* F-43m GaP(110) on Ia-3 Gd2O3(110): r2SCAN+rVV10 interfacial work of separation 1.57 J m⁻², shortest film–substrate distance 1.90 Å, interfacial dipole 2.94 eV
* fcc Cu(110) on top of bcc Cr(110): r2SCAN+rVV10 interfacial work of separation 3.56 J m⁻², shortest film–substrate distance 2.39 Å, contact potential difference (CPD) -0.284 eV
* fcc Cu(111) on top of trigonal Ni2In3(0001): r2SCAN+rVV10 interfacial work of separation 2.27 J m⁻², shortest film–substrate distance 2.55 Å, contact potential difference (CPD) 0.594 eV
* α-CaF2(111) on top of hexagonal MoTe2(0001): r2SCAN+rVV10 interfacial work of separation 0.260 J m⁻², shortest film–substrate distance 3.19 Å, interfacial dipole 0.0914 eV
* tetragonal TiAl3(101) on top of cubic ZrN(100): r2SCAN+rVV10 interfacial work of separation 2.28 J m⁻², shortest film–substrate distance 2.01 Å, contact potential difference (CPD) 2.32 eV
* cubic LiBr(100) on top of tetragonal BaO2(001), fit 2: r2SCAN+rVV10 interfacial work of separation 0.331 J m⁻², shortest film–substrate distance 1.89 Å, interfacial dipole 0.671 eV
* Fm-3m Li2S(110) on I-42d ZnSiAs2(110): r2SCAN+rVV10 interfacial work of separation 1.14 J m⁻², shortest film–substrate distance 2.28 Å, interfacial dipole -1.80 eV
* B1 LiF(100) on top of scheelite-type SrZnF4(001): r2SCAN+rVV10 interfacial work of separation 0.555 J m⁻², shortest film–substrate distance 1.96 Å, interfacial dipole -0.149 eV
* Fm-3m RbCl(100) on Fm-3m PbTe(100): r2SCAN+rVV10 interfacial work of separation 0.352 J m⁻², shortest film–substrate distance 3.43 Å, interfacial dipole -0.913 eV
* rhombohedral YOF(0001) on top of tetragonal SrTiN2(001): r2SCAN+rVV10 interfacial work of separation 0.429 J m⁻², shortest film–substrate distance 2.57 Å, interfacial dipole -0.00825 eV
* cubic MnO(100) on top of TiO2(110) (P42/mnm): r2SCAN+rVV10 interfacial work of separation 0.940 J m⁻², shortest film–substrate distance 2.05 Å, interfacial dipole -1.56 eV
* Fm-3m K2S(111) on R-3m AgScO2(01-12): r2SCAN+rVV10 interfacial work of separation 0.378 J m⁻², shortest film–substrate distance 2.58 Å, interfacial dipole -1.48 eV
* hexagonal PbI2(0001) [4H polytype] on top of hexagonal BN(0001): r2SCAN+rVV10 interfacial work of separation 0.239 J m⁻², shortest film–substrate distance 3.59 Å, interfacial dipole 0.154 eV
* Pm-3m SrMnO3(111) on Cmc21 Si2N2O(110): r2SCAN+rVV10 interfacial work of separation 2.23 J m⁻², shortest film–substrate distance 1.62 Å, interfacial dipole -2.18 eV
* trigonal PtSe2(0001) on top of trigonal La2O2S(01-11): r2SCAN+rVV10 (remark: this method failed a lab check: work of separation) interfacial work of separation 0.406 J m⁻²
* monoclinic Ga2O3(100) on top of cubic ZnTe(100): r2SCAN+rVV10 interfacial work of separation 0.596 J m⁻², shortest film–substrate distance 2.03 Å, interfacial dipole -0.528 eV
* hexagonal ZnO(0001)B on top of hexagonal WSe2(0001), fit 2: r2SCAN+rVV10 interfacial work of separation 0.609 J m⁻², shortest film–substrate distance 2.76 Å
* Pbam Ca2SnO4(101) on R3m BaTiO3(11-20): r2SCAN+rVV10 interfacial work of separation 1.13 J m⁻², shortest film–substrate distance 1.77 Å, interfacial dipole -1.67 eV
* orthorhombic AlGaN2(010) [wurtzite (10-10)] on top of tetragonal SnO2(110): r2SCAN+rVV10 interfacial work of separation 1.41 J m⁻², shortest film–substrate distance 1.83 Å, interfacial dipole -1.06 eV
* Pm-3m BaZrO3(100) on Pm-3m BaSnO3(100): r2SCAN+rVV10 interfacial work of separation 3.04 J m⁻², shortest film–substrate distance 2.05 Å, interfacial dipole -2.02 eV
* Fm-3m HfO2(110) on Pnma P2O5(100): r2SCAN+rVV10 interfacial work of separation 0.469 J m⁻², shortest film–substrate distance 2.28 Å, interfacial dipole 0.822 eV
* orthorhombic P(010) on top of tetragonal BaTiO3(110): r2SCAN+rVV10 interfacial work of separation 0.267 J m⁻², shortest film–substrate distance 1.67 Å, interfacial dipole 1.05 eV
* hexagonal GaN(10-10) on top of orthorhombic YFeO3(110): r2SCAN+rVV10 interfacial work of separation 1.94 J m⁻², shortest film–substrate distance 1.88 Å, interfacial dipole 0.359 eV
* orthorhombic CaZrO3(010) on top of monoclinic Al2O3(100): r2SCAN+rVV10 interfacial work of separation 2.01 J m⁻², shortest film–substrate distance 1.91 Å, interfacial dipole -1.06 eV
* orthorhombic CaSnO3(010) on top of double perovskite Ca3WO6(001): r2SCAN+rVV10 interfacial work of separation 3.25 J m⁻², shortest film–substrate distance 1.98 Å, interfacial dipole 1.38 eV
* hexagonal ZnO(11-20) on top of monoclinic ZrS3(001): r2SCAN+rVV10 interfacial work of separation 0.388 J m⁻², shortest film–substrate distance 2.68 Å, interfacial dipole 0.790 eV
* cubic ScPt(110) on top of tetragonal CuAl2(110): r2SCAN+rVV10 interfacial work of separation 2.62 J m⁻², shortest film–substrate distance 2.46 Å, contact potential difference (CPD) -0.814 eV
* P63/mmc Ru(10-10) on Pm-3m BaZrO3(100): r2SCAN+rVV10 (remark: this method failed a lab check: work of separation) interfacial work of separation 2.02 J m⁻²
* I41/a CaWO4(001) on Pm-3m LaAlO3(100): r2SCAN+rVV10 interfacial work of separation 1.86 J m⁻², shortest film–substrate distance 1.82 Å, interfacial dipole 0.345 eV
* Fm-3m Au(110) on Pm-3m CsCl(110): r2SCAN+rVV10 (remark: this method failed a lab check: work of separation) interfacial work of separation 0.611 J m⁻²
* R-3m Ba3V2O8(01-12) on Pnma MoO3(100): r2SCAN+rVV10 interfacial work of separation 0.302 J m⁻², shortest film–substrate distance 2.59 Å, interfacial dipole -0.895 eV
* hexagonal Ru(10-11) on top of rhombohedral Pd20Te7(11-20): r2SCAN+rVV10 interfacial work of separation 3.43 J m⁻², shortest film–substrate distance 2.53 Å, contact potential difference (CPD) 0.171 eV